Simulation summary

## Ga dangling bond (backed by two As and one O) with Ge in place of the Ga near the interface of Al2O3 on cation-terminated In0.5Ga0.5As(001), in In0.5Ga0.5As, 0.3 Å from the lower cation-terminated In0.5Ga0.5As(001)/Al2O3 interface (no. 2)
HSE results
remark: one site in one model; one charge is only metastable; the defect moves or rebonds away from this site; this method missed its lab check
Fermi level position above the In0.5Ga0.5As VBM where the stable charge state changes between 0 and -2: 1.46 eV
Fermi level position above the In0.5Ga0.5As VBM where the stable charge state changes between -1 and -2: 0.98 eV